Computed values

[transition-state theory on HSE06-D3(BJ)//r²SCAN+rVV10] m-ZrO2(-111) hydroxylated with 4.5 bridging OH nm⁻², reaction O-H* + Ru(C6H6)(chd) → O-Ru(C6H6)(chd·H)* (Ru(C6H6)(chd) = (benzene)(1,3-cyclohexadiene)ruthenium), supercell area 1.33 nm², p_gas = 10 Pa (remark: r2SCAN+rVV10 missed its lab check on sticking probabilities; a lower path may exist; the saddle may be that of another motion; with estimated vibrations): Arrhenius activation energy E_a with the adsorbed state as initial state, T = 250 °C = 1.26 eV, common logarithm of the forward reaction rate coefficient (per second, from the adsorbed state) at 250 °C = -0.1, log10 of the back-reaction rate constant in s⁻¹ at 250 °C = 10.9, lg(r_f / s⁻¹) per site, reverse reaction excluded, T = 250 °C = -3.6
[r²SCAN+rVV10] Cu (111), bare, (tert-butylimido)tris(dimethylamido)tantalum adsorbed on a full inhibitor layer of aniline (bound by aniline → C6H6N* + ½ H2; 5.4 per nm²), simulation cell cross-section 1.48 nm² (remark: not checked against measurements): molecular ΔE_ads (negative for binding) = -0.69 eV
[transition-state theory on ωB97M-V//r²SCAN+rVV10] monoclinic HfO2(-111) chlorinated to 2.3 Cl/nm² at terminal sites and 6.9 Cl/nm² at bridging sites, RuO4 adsorbed, supercell area 1.31 nm², p_gas = 10 Pa (remark: not checked against measurements; includes the strain of a crowded layer): log10(equilibrium coverage) of the molecularly adsorbed species at 250 °C, as a fraction of sites and with reactions neglected = -8.2
[transition-state theory on HSE06-D3(BJ)//r²SCAN+rVV10] a-WO3 surface (4.1 OH nm⁻²) representing the native oxide of tungsten, reaction MoCl5 → MoCl4* + Cl* at a full inhibitor layer of trimethoxy(propyl)silane (bound by Si(nPr)(OMe)3 + H* → SiC5H13O2* + CH4O; 2.0 per nm²), less one molecule per cell,, supercell area 1.46 nm², p_gas = 10 Pa (remark: not checked against measurements; a higher saddle may lie on the way; in the adsorbed product the ligand only bridges to the surface; no saddle was found; one patch of a glass that a learned potential made; the product can fall back, so it assumes a further step that takes 1 s; the products lie above the transition state; with estimated vibrations): common logarithm of the net per-site reaction rate in s⁻¹ at 250 °C, competition from other reactions ignored = -5.7, common logarithm of the net per-site reaction rate in s⁻¹ at 400 °C, competition from other reactions ignored = -7.4, common logarithm of the net per-site reaction rate in s⁻¹ at 550 °C, competition from other reactions ignored = -8.5
[rev-vdW-DF2//r²SCAN+rVV10] bare TiN(100), reaction Ru(tmm)(CO)3 → Ru(tmm)(CO)2* + CO* (Ru(tmm)(CO)3 = tricarbonyl(trimethylenemethane)ruthenium) at a full inhibitor layer of CF3C2H4SH (bound by CF3C2H4SH → C3H4SF3* + ½ H2; 5.6 per nm²), less one molecule per cell,, 1.78 nm² cell (remark: not checked against measurements; a structure isn't fully relaxed; from a constrained structure, not a true saddle; its electronic state is in doubt): ΔE‡ (from the adsorbed state) = 3.37 eV
[rev-vdW-DF2//r²SCAN+rVV10] a-SiO2 with an OH site density of 4.1 sites/nm², reaction O-H* + LaCp3 → O-La(C5H5)2* + CpH (LaCp3 = tris(cyclopentadienyl)lanthanum) at a full inhibitor layer of (dimethylamino)trimethylsilane (bound by SiMe3(NMe2) + H* → SiC3H9* + C2H7N; 2.8 per nm²), simulation cell cross-section 1.45 nm² (remark: not checked against measurements; one patch of a glass that a learned potential made; the slab has a lower form): reaction energy to the fully separated products, referenced to the separated reactants = 0.76 eV
[optB88-vdW//r²SCAN+rVV10] amorphous TiO2 with 4.1 OH/nm² after O-H* + Ru(cymene)(chd) → O-Ru(cymene)(chd·H)*, reaction Ru(cymene)(chd·H)* + H2 → RuH(cymene)(chd·H)* + H* (with that H on an atom that held the fragment, and then RuC16H24 leaves to the gas), simulation cell cross-section 1.46 nm² (remark: not checked against measurements; one patch of a glass that a learned potential made): adsorbed-product state energy with respect to the isolated reactants = 0.13 eV, reaction energy to the fully separated products, referenced to the separated reactants = 1.89 eV, ΔE_des (gaseous product) = 1.76 eV
[transition-state theory on rev-vdW-DF2//r²SCAN+rVV10] AlN(0001), with NH2 on three in four of the top Al atoms and NH3 on the rest, carrying the product of N-H* + MoO2(acac)2 → N-MoO(OH)(acac)2*, reaction MoO(OH)(acac)2* + H2 → (MoO(OH)(acac)2·H2)* (with its H-H bond parted), supercell area 1.00 nm², p_gas = 10 Pa (remark: not checked against measurements; its electronic state is in doubt; the path was followed in a higher electronic state; the polar slab has an unscreened field; the precursor's own reaction is doubtful; the product can fall back, so it assumes a further step that takes 1 s; the reference surface relaxed to a lower form; with estimated vibrations): common logarithm of the net per-site reaction rate in s⁻¹ at 150 °C, competition from other reactions ignored = -14.3, common logarithm of the net per-site reaction rate in s⁻¹ at 250 °C, competition from other reactions ignored = -12.8, common logarithm of the net per-site reaction rate in s⁻¹ at 350 °C, competition from other reactions ignored = -12.4, common logarithm of the net per-site reaction rate in s⁻¹ at 450 °C, competition from other reactions ignored = -12.1
[transition-state theory on ωB97M-V//r²SCAN+rVV10] hydroxylated (0001) face of hexagonal La2O3 at an areal OH density of 10.0 nm⁻², reaction O-H* + HfCp(NMe2)3 → O-Hf(C5H5)(NMe2)2* + HNMe2 (HfCp(NMe2)3 = (cyclopentadienyl)tris(dimethylamido)hafnium), supercell area 1.20 nm², p_gas = 10 Pa (remark: r2SCAN+rVV10 missed its lab check on sticking probabilities; includes a rearrangement of the surface; the slab has a lower form; the surface has many forms, and lower ones may exist): common logarithm of the net per-site reaction rate in s⁻¹ at 150 °C, competition from other reactions ignored = 4.1, common logarithm of the net per-site reaction rate in s⁻¹ at 250 °C, competition from other reactions ignored = 4.0, common logarithm of the net per-site reaction rate in s⁻¹ at 350 °C, competition from other reactions ignored = 3.0, common logarithm of the net per-site reaction rate in s⁻¹ at 450 °C, competition from other reactions ignored = 1.8
[transition-state theory on r²SCAN+rVV10] wurtzite CoO(0001) with 5.7 bridging OH per nm² (a model of cobalt's native oxide), H2O adsorbed on a full inhibitor layer of ethanol (bound by EtOH + OH* → C2H5O* + H2O; 5.7 per nm²), 1.40 nm² cell, gas at 10 Pa (remark: this method missed its lab check on layers' densities and losses; includes a rearrangement of the surface; the reference surface relaxed to a lower form): log10(equilibrium coverage) of the molecularly adsorbed species at 250 °C, as a fraction of sites and with reactions neglected = -5.5
[r²SCAN+rVV10] Rh (111), bare, bis(ethylcyclopentadienyl)ruthenium adsorbed on a full inhibitor layer of (dimethylamino)trimethylsilane (bound by SiMe3(NMe2) → SiC5H14N* + ½ H2; 2.0 per nm²), simulation cell cross-section 0.99 nm² (remark: crowded by its periodic images; r2SCAN+rVV10's magnetism here may be an artefact): shortest H···H distance between the molecule and an inhibitor = 2.15 Å, vertical position of the precursor's Ru atom relative to the topmost non-hydrogen atom of the unperturbed layer, positive above = 1.0 Å, net molecular charge in the adsorbed state (Bader partitioning) = -0.02 e
[transition-state theory on HSE06-D3(BJ)//r²SCAN+rVV10] Cu2O(100) with a bridging OH density of 5.6 nm⁻², as a model of the native oxide on Cu, bis(ethylcyclopentadienyl)ruthenium adsorbed on a full inhibitor layer of 3-hexyne (bound by hexyne + H* → C6H11*; 2.8 per nm²), less one molecule per cell,, simulation cell cross-section 1.43 nm² (remark: not checked against measurements; with estimated vibrations): Arrhenius activation energy for molecular desorption (250 °C) = 1.09 eV, log10 of the molecular desorption rate constant in s⁻¹ at 150 °C = 5.2, log10 of the molecular desorption rate constant in s⁻¹ at 250 °C = 7.7, log10 of the molecular desorption rate constant in s⁻¹ at 350 °C = 9.4
[transition-state theory on ωB97M-V//r²SCAN+rVV10] Ge(100)-(2×1) with two H per dimer, one on each dimer atom, reaction Ge-H* + SiCl4 → Ge-SiCl3* + HCl, supercell area 1.28 nm², p_gas = 10 Pa (remark: r2SCAN+rVV10 missed its lab check on sticking probabilities; with estimated vibrations): common logarithm of the forward reaction rate coefficient (per second, from the adsorbed state) at 250 °C = -7.2
[transition-state theory on optB88-vdW//r²SCAN+rVV10] O-precovered W(110) (θ = 0.5 ML, threefold hollows, 2×1 structure), reaction [C4H9S]* + MoCl5 → Cl* + [C4H9S]MoCl4 at a full inhibitor layer of butanethiol (bound by BuSH → C4H9S* + ½ H2; 5.3 per nm²), supercell area 1.70 nm², p_gas = 10 Pa (remark: not checked against measurements; a higher saddle may lie on the way; an inhibitor lifts off the surface, over an unknown barrier; each molecule is taken to wait as the bound ion; from a constrained structure, not a true saddle; with estimated vibrations): log10 of the back-reaction rate constant in s⁻¹ at 400 °C = -0.2, log10 of the probability of reaction per gas-surface collision at 400 °C = -8.2
[rev-vdW-DF2//r²SCAN+rVV10] Mo(110), with half a layer of O in threefold hollows (2×1), reaction RuCp2 → C10H9Ru* + H* (by C-H scission, with the H going to the surface's O; RuCp2 = bis(cyclopentadienyl)ruthenium), 1.12 nm² cell (remark: r2SCAN+rVV10 missed its lab check on barriers): ΔE‡ (from the adsorbed state) = 0.64 eV, TS energy relative to separated reactants = -0.02 eV
[optB88-vdW//r²SCAN+rVV10] Si0.5Ge0.5(100)-(2×1):H (1 H per dimer atom), reaction Ge-H* + MoO2Cl2 → Ge-MoO2Cl* + HCl, simulation cell cross-section 1.22 nm² (remark: r2SCAN+rVV10 missed its lab check on barriers; one random arrangement of the alloy): ΔE‡ (from the adsorbed state) = 1.12 eV, TS energy relative to separated reactants = 0.59 eV
[transition-state theory on optB88-vdW//r²SCAN+rVV10 (no better than guessing on published processes)] bare Cu(111) versus hydroxylated monoclinic ZrO2(-111), with 4.5 bridging OH per nm², initial uptake of dimethylbis(methylcyclopentadienyl)hafnium with no inhibitor, precursor at 10 Pa (remark: r2SCAN+rVV10 missed its lab check on sticking probabilities; first steps on ideal surfaces, not a film's selectivity; the limits are for a further step that takes 1 s or no time; this approach missed its lab check on selectivity; uptake on Cu(111) may be too high): minimum log10 ratio of the uptake rate on Cu(111) to that on ZrO2 at 150 °C = -9.1, minimum log10 ratio of the uptake rate on Cu(111) to that on ZrO2 at 250 °C = -7.9, minimum log10 ratio of the uptake rate on Cu(111) to that on ZrO2 at 350 °C = -6.6, upper bound of log_10(r_Cu(111)/r_ZrO2), r = uptake rate, at 150 °C = -5.6, upper bound of log_10(r_Cu(111)/r_ZrO2), r = uptake rate, at 250 °C = -5.5, upper bound of log_10(r_Cu(111)/r_ZrO2), r = uptake rate, at 350 °C = -4.9
[transition-state theory on ωB97M-V//r²SCAN+rVV10] Si(100)-(2×1), with one H on each dimer atom, carrying the product of Si-H* + Ru(C6H6)(chd) → Si-Ru(C6H6)(chd·H)*, reaction Ru(C6H6)(chd·H)* + H2 → RuH(C6H6)* + chd·H2, supercell area 1.18 nm², p_gas = 10 Pa (remark: not checked against measurements; a higher saddle may lie on the way; a lower path may exist; the saddle covers only part of the step): common logarithm of the forward reaction rate coefficient (per second, from the adsorbed state) at 250 °C = -0.2
[transition-state theory on HSE06-D3(BJ)//r²SCAN+rVV10] 4H-SiC(0001) surface with each outermost Si atom capped by a single H, reaction Si-H* + Hf(MeCp)2Me(OMe) → Si-Me* + HfH(MeCp)2(OMe) (Hf(MeCp)2Me(OMe) = methoxo(methyl)bis(methylcyclopentadienyl)hafnium), supercell area 0.98 nm², p_gas = 10 Pa (remark: r2SCAN+rVV10 missed its lab check on sticking probabilities; a lower path may exist; on the hexagonally stacked one of this polytype's two terraces; with estimated vibrations): common logarithm of the forward reaction rate coefficient (per second, from the adsorbed state) at 250 °C = -13.6
[rev-vdW-DF2//r²SCAN+rVV10] amorphous MoO3 with 4.1 OH/nm² (model of the native oxide on Mo), tricarbonyl(trimethylenemethane)ruthenium adsorbed on a full inhibitor layer of butylphosphonic acid (bound by BuPO3H2 + OH* → PC4H10O3* + H2O; 3.4 per nm²), less one molecule per cell,, simulation cell cross-section 1.46 nm² (remark: not checked against measurements; a structure isn't fully relaxed; one patch of a glass that a learned potential made; the reference layer relaxed to a lower form): molecular ΔE_ads (negative for binding) = -0.55 eV
[transition-state theory on rev-vdW-DF2//r²SCAN+rVV10] a-Al2O3 with an OH site density of 7.2 sites/nm², reaction C4H7O2* + H2 → nPrCOOH + H* at a full inhibitor layer of butanoic acid (bound by nPrCOOH + OH* → C4H7O2* + H2O; 4.5 per nm²), supercell area 1.11 nm², p_gas = 10 Pa (remark: r2SCAN+rVV10 missed its lab check on layers' densities and losses; one patch of a glass that a learned potential made; the reference surface relaxed to a lower form; the slab has a lower form): activation energy from the local Arrhenius slope for gaseous product desorption at 250 °C = 0.66 eV, log10 of the rate coefficient for desorption of the gaseous product in s⁻¹ at 250 °C = 10.9
[transition-state theory on ωB97M-V//r²SCAN+rVV10] amorphous Si3N4 with 4.3 NH2 and 4.3 NH per nm², reaction N-H* + MoCp2H2 → N-MoH2(C5H5)* + CpH (MoCp2H2 = bis(cyclopentadienyl)dihydridomolybdenum) at a full inhibitor layer of acetic acid (bound by AcOH + NH2* → C2H3O2* + NH3; 4.3 per nm²), less one molecule per cell,, 1.16 nm² cell, gas at 10 Pa (remark: not checked against measurements; its edge-sharing tetrahedra may be unusually reactive; one patch of a glass that a learned potential made; the slab has a lower form; with estimated vibrations): common logarithm of the forward reaction rate coefficient (per second, from the adsorbed state) at 250 °C = -25.6
[r²SCAN+rVV10] Co (0001), bare, reaction HfCpCl3 → Hf(C5H5)Cl2* + Cl* (HfCpCl3 = trichloro(cyclopentadienyl)hafnium), simulation cell cross-section 0.84 nm² (remark: this method missed its lab check on barriers): ΔE‡ (from the adsorbed state) = 0.16 eV, TS energy relative to separated reactants = -2.02 eV
[r²SCAN+rVV10] NH2/OH/NH-terminated amorphous Si2N2O (1.7, 3.4 and 3.4 groups/nm², respectively), reaction O-H* + Hf(MeCp)2Me(OMe) → O-Hf(MeCp)2Me* + MeOH (Hf(MeCp)2Me(OMe) = methoxo(methyl)bis(methylcyclopentadienyl)hafnium), simulation cell cross-section 1.18 nm² (remark: its edge-sharing tetrahedra may be unusually reactive; one patch of a glass that a learned potential made; the slab has a lower form): bond distance of the new Hf-O bond in the final state = 1.99 Å